First-principles data

compound	space group	case	method	remark	result
gas-phase reaction Mn(MeCp)(CO)3 → Mn(MeCp)(CO)2 + CO	-	-	a collision-limit estimate on ωB97M(2)//PBE0-D3(BJ)	not checked against measurements; far from the other functionals; a ground state's spin is unsure	log10(k∞,max/s⁻¹) at 200 °C -15.4; log10(k∞,max/s⁻¹) at 300 °C -9.4; log10(k∞,max/s⁻¹) at 400 °C -5.2
hydroxylated monoclinic ZrO2(-111), with 4.5 bridging OH per nm²	-	N atom (in C9H24N3Zr; bonded to 2 C and Zr) of the adsorbed product of the step O-H* + Zr(NEtMe)4 → O-Zr(NEtMe)3* + HNEtMe, coverage 0.75 per nm²	HSE06 ΔSCF on r²SCAN+rVV10 geometries	its lab check passed, but had no case like this; the product may have lower forms	N 1s XPS peak position on a binding-energy scale zeroed at the adsorbate-free surface's vacuum level and calibrated with one measured line 402.12 eV
GaAs	F-43m	periodically ordered alloy containing 1 Zn_Ga per 8 Ga lattice sites, F-43m Ga7ZnAs8 cell, zero net charge, [111] tensile loading, transverse and shear stresses relaxed	r²SCAN	on a k-mesh that may miss the band edges	calculated energy gap Eg at 0% elongation (top of the filled states to bottom of the empty states, vanishing if the solute adds free electrons or holes) 0.00 eV; calculated energy gap Eg at 1% elongation (top of the filled states to bottom of the empty states, vanishing if the solute adds free electrons or holes) 0.00 eV; calculated energy gap Eg at 2.5% elongation (top of the filled states to bottom of the empty states, vanishing if the solute adds free electrons or holes) 0.00 eV; calculated energy gap Eg at 5% elongation (top of the filled states to bottom of the empty states, vanishing if the solute adds free electrons or holes) 0.00 eV; calculated energy gap Eg at 7.5% elongation (top of the filled states to bottom of the empty states, vanishing if the solute adds free electrons or holes) 0.00 eV; calculated energy gap Eg at 10% elongation (top of the filled states to bottom of the empty states, vanishing if the solute adds free electrons or holes) 0.00 eV
α-Al2O3	-	C interstitial, M_tot = 0 μ_B at q = +4, M_tot = 1 μ_B at q = +3, metastable state at q = +3	HSE	the same atoms are lower as another defect; an unsure charge correction; from an extrapolated curve; such barriers missed their lab check, and real ones can be far lower	classical electron capture barrier at charge +4 from the configuration coordinate diagram 0.06 eV; Marcus activation energy for electron capture by the defect in charge state +4 0.02 eV; Marcus-theory energy barrier to hole capture, initial charge +3 2.27 eV
gaseous RhCl(PF3)	-	name: chloro(trifluorophosphine)rhodium	ωB97M-V//ωB97X-D3(BJ)	not checked against measurements	vertical detachment energy of the anion 3.43 eV
NiSi	Pnma	isolated [010] nanowire with a diameter of 0.6 nm, made, 8 atoms/cell, cell formula Ni4Si4, 300 K, I ∥ wire axis	RPBE on rescaled r²SCAN geometries	not checked against measurements	ballistic-limit conductance (chemical potential shift Δμ = -0.2 eV) 1.84 G₀; ballistic-limit conductance (chemical potential shift Δμ = -0.1 eV) 2.71 G₀; ballistic-limit conductance (chemical potential shift Δμ = +0.1 eV) 4.76 G₀; ballistic-limit conductance (chemical potential shift Δμ = +0.2 eV) 2.85 G₀
SiBr3 adsorbed on Si-terminated hexagonal MoSi2(10-11)	-	-	rev-vdW-DF2	the surface itself rearranges	net adsorbate charge (Bader partitioning of the electron density) -0.41 e; Δφ on adsorption at 1.07 nm² per adsorbate -0.20 eV; highest harmonic vibrational frequency of the adsorbate 419 1/cm
cubic CeO2	-	Ti-for-Ce substitution	DD-RSH-CAM	-	dNN(Ti–O) at q = +4 1.89 angstrom; off-centre displacement of the Ti atom at charge +4 0.76 angstrom; dNN(Ti–O) at q = +3 1.84 angstrom; off-centre displacement of the Ti atom at charge +3 0.75 angstrom; dNN(Ti–O) at q = +2 1.86 angstrom; off-centre displacement of the Ti atom at charge +2 0.60 angstrom